We ran PET-OMat-S (machine-learned potential) on rhombohedral Cs<sub>2</sub>Rb<sub>2</sub>PCl in No. 166 and found that its bulk modulus is 9 GPa.